| Formula | Space group | Functional | Result |
|---|---|---|---|
| Al1 Cu2 S1 Se2 | Cc | DFT-r2SCAN | electric field gradient V$_{zz}$ at Al -1.11 ×10²¹ V/m²; EFG asymmetry parameter η at the Al site 0.58; abs(C$_Q$) for Al 3.94 MHz; highest-frequency Al NQR line 1.12 MHz; electric field gradient V$_{zz}$ at S 1.57 ×10²¹ V/m²; EFG asymmetry parameter η at the S site 0.82 |
| Ba2 Mn1 O6 U1 | Fm$\bar{3}$m | r²SCAN+U | electric field gradient V$_{zz}$ at Ba 0.00 ×10²¹ V/m²; electric field gradient V$_{zz}$ at Mn 0.00 ×10²¹ V/m²; electric field gradient V$_{zz}$ at U 0.00 ×10²¹ V/m²; electric field gradient V$_{zz}$ at O 1.63 ×10²¹ V/m²; EFG asymmetry parameter η at the O site 0.00; abs(C$_Q$) for O 1.01 MHz |
| Dy1 Na1 O8 Pd6 | Pm$\bar{3}$ | DFT-r2SCAN | electric field gradient V$_{zz}$ at Na 0.00 ×10²¹ V/m²; electric field gradient V$_{zz}$ at Dy 0.00 ×10²¹ V/m²; electric field gradient V$_{zz}$ at O -12.0 ×10²¹ V/m²; EFG asymmetry parameter η at the O site 0.00; abs(C$_Q$) for O 7.41 MHz; highest-frequency O NQR line 2.22 MHz |
| Ga9 La3 Pd2 | Immm | DFT-r2SCAN | electric field gradient V$_{zz}$ at Pd 1.56 ×10²¹ V/m²; EFG asymmetry parameter η at the Pd site 0.75; abs(C$_Q$) for Pd 24.8 MHz; highest-frequency Pd NQR line 6.85 MHz |
| Mn2 Na3 Pu1 Se6 | C2/m | DFT-r2SCAN | electric field gradient V$_{zz}$ at Mn 0.23 ×10²¹ V/m²; EFG asymmetry parameter η at the Mn site 0.16; abs(C$_Q$) for Mn 1.80 MHz; highest-frequency Mn NQR line 0.537 MHz |
| Se3 Tl1 Y1 Zn1 | Cmcm | r²SCAN+rVV10 | electric field gradient V$_{zz}$ at Tl 2.71 ×10²¹ V/m²; EFG asymmetry parameter η at the Tl site 0.67; electric field gradient V$_{zz}$ at Y 3.13 ×10²¹ V/m²; EFG asymmetry parameter η at the Y site 0.09; electric field gradient V$_{zz}$ at Zn -3.47 ×10²¹ V/m²; EFG asymmetry parameter η at the Zn site 0.27 |
| Sc5GeO5 | C2/m | DFT-r2SCAN | electric field gradient V$_{zz}$ at Ge 1.62 ×10²¹ V/m²; EFG asymmetry parameter η at the Ge site 0.88; abs(C$_Q$) for Ge 7.70 MHz; highest-frequency Ge NQR line 1.20 MHz |
| CaVOSe2 | C2/m | DFT-r2SCAN | electric field gradient V$_{zz}$ at Ca 1.81 ×10²¹ V/m²; EFG asymmetry parameter η at the Ca site 0.72; abs(C$_Q$) for Ca 1.79 MHz; highest-frequency Ca NQR line 0.362 MHz; electric field gradient V$_{zz}$ at O -1.46 ×10²¹ V/m²; EFG asymmetry parameter η at the O site 0.03 |